Calculated properties

GAM run on monoclinic Al4N3Sb (space group Pm) (remark: doubtful: it relaxed to a cell whose proportions differ from the given one's by over 8%) finished: formation energy per atom = 0.00 eV/atom
r2SCAN meta-GGA run on rhombohedral ordered Sc0.5In0.25Al0.25N (space group R-3m) finished: calculated smallest valence-to-conduction band gap at the same k-point = 2.569 eV
HSE06 hybrid DFT run on YCo2Sn (space group I4/mmm), on the lattice of YRh2Sn finished: net magnetic moment μ = 0.81 μ_B/atom
WC run on L12 TiCo3, -2.4% biaxial strain in the (110) plane finished: largest local magnetic moment (spin contribution) = 0.321 Bohr magnetons